crystal	symmetry	method	ΔH$_{f}$ [eV/atom]
GdPdAs	R3m, No. 160	r2SCAN meta-GGA	-1.2